{"compound": "ZnInGaO4", "space_group": "R3m", "system": "vacancy on In's site, ordered model, charge -3, no free-carrier scattering, averaged over directions", "method": "PBEsol (partly with r²SCAN force constants) + T-matrix and Boltzmann transport", "remark": "the same calculation in r2SCAN missed its lab check on dopants that give free carriers; the defect's scattering is probably a little low; the real, disordered material conducts heat much less well; a lower structure may have been missed; this charge state may not be the stable one", "lattice thermal conductivity at 300 K (1e17 defects/cm³) [W/(m K)]": 23.2, "lattice thermal conductivity at 300 K (1e18 defects/cm³) [W/(m K)]": 23.1, "lattice thermal conductivity at 300 K (1e19 defects/cm³) [W/(m K)]": 21.8, "lattice thermal conductivity at 300 K (1e20 defects/cm³) [W/(m K)]": 15.6, "lattice thermal conductivity at 300 K (1e21 defects/cm³) [W/(m K)]": 6.72}